At the DFT (r2SCAN) level, rhombohedral CaFe(CO3)2 (R-3, no. 148) shows a volume of 11 Å³ per atom.

At the r2SCAN+U level, tetragonal K3MgCo2F9 (P4/mmm, no. 123) shows a volume of 13 Å³ per atom.

At the r2SCAN+rVV10 level, K5Cu2Cl8 (Immm) shows a volume of 30 Å³ per atom.

At the DFT (r2SCAN) level, Sm2Ru2O7 pyrochlore shows a volume of 12 Å³ per atom.

At the DFT (PBE) level, RbLi5O2F2 (C222) shows a volume of 11 Å³ per atom.

According to r2SCAN+U, trigonal Ag3Cr2F12 (P-31m, no. 162) has a volume of 21 Å³ per atom.

At the DFT (r2SCAN) level, monoclinic BeAl2TiO6 (P21, no. 4) shows a volume of 9 Å³ per atom.

According to DFT (PBE), trigonal MnCrSe2 (P-3m1, no. 164) has a volume of 18 Å³ per atom.